DFT results

hybrid DFT (HSE06) predicts that the Cd3Zn2SeTe4 (100) surface (space group I-4m2, no. 119) (film thickness 6.6 Å) has a mean distance to the nearest neighbour of 2.660 Å, a distance between the film's outermost nuclei of 4.987 Å and a shortest distance between two atoms of 2.431 Å.
DFT (r2SCAN) gives the (010) surface of yttrium tungsten oxide YWO4 (space group Cmmm, no. 65) (film thickness 3.4 Å) a mean distance to the nearest neighbour of 2.029 Å, a distance between the film's outermost nuclei of 2.316 Å and a shortest distance between two atoms of 1.992 Å.
DFT (r2SCAN) predicts that the (11-20) surface of MgYNi2Ga2 intermetallic (space group P-3m1, no. 164) (film thickness 8.3 Å) has a mean distance to the nearest neighbour of 2.511 Å, a distance between the film's outermost nuclei of 6.506 Å and a shortest distance between two atoms of 2.335 Å.
hybrid DFT (HSE06) predicts that the SrCF (010) surface (space group C2/m, no. 12) (film thickness 10.2 Å) has a mean distance to the nearest neighbour of 2.026 Å, a distance between the film's outermost nuclei of 8.238 Å and a shortest distance between two atoms of 1.244 Å.
DFT (r2SCAN) predicts that the (110) surface of Y3Pd2Al intermetallic (space group P4/mmm, no. 123) (film thickness 4.9 Å) has a mean distance to the nearest neighbour of 2.818 Å, a distance between the film's outermost nuclei of 2.668 Å and a shortest distance between two atoms of 2.767 Å.
DFT (r2SCAN) gives the (010) surface of La3In2Ga2 intermetallic (space group C2/m, no. 12) (film thickness 6.2 Å) a mean distance to the nearest neighbour of 2.880 Å, a distance between the film's outermost nuclei of 4.588 Å and a shortest distance between two atoms of 2.563 Å.
DFT (r2SCAN) predicts that the (100) surface of HfPd4In3 intermetallic (space group I4/mmm, no. 139) (film thickness 9.3 Å) has a mean distance to the nearest neighbour of 2.757 Å, a distance between the film's outermost nuclei of 7.410 Å and a shortest distance between two atoms of 2.652 Å.
HSE06+D3 predicts that a sheet of ScAgP2Se6 (space group P-31c, no. 163) (4-layer) has a mean distance to the nearest neighbour of 2.308 Å.